* Ti2N(110) grown on MgO(100): r²SCAN+rVV10 (remark: this method failed a lab check: work of separation) work of separation 1.83 J/m²
* hexagonal MoTe2(0001) grown on CrCl3(0001): r²SCAN+rVV10 work of separation 0.290 J/m², shortest distance across 3.94 Å, interface dipole -0.232 eV